DFT results

Task: estimate the rev-vdW-DF2//r2SCAN+rVV10 result for the reaction O-H* + Ru(chd)(CO)3 → O-Ru(CO)3(chd·H)* (Ru(chd)(CO)3 = tricarbonyl(1,3-cyclohexadiene)ruthenium) at a full inhibitor layer of (dimethylamino)trimethylsilane (bound by SiMe3(NMe2) + H* → SiC3H9* + C2H7N; 2.8 per nm²), less one molecule per cell, on amorphous SiO₂ with 4.1 OH per 100 Å² of surface (simulation cell cross-section 1.45 nm²) (remark: not checked against measurements; one patch of a glass that a learned potential made; the slab has a lower form).
Answer: transition-state level, with the zero of energy at the separated reactants 1.42 eV, E_a from the adsorbed state 2.00 eV, ΔE_TS, inhibited minus uninhibited surface, each at its best site 1.47 eV and energy change of reaction from isolated reactants to adsorbed products 0.22 eV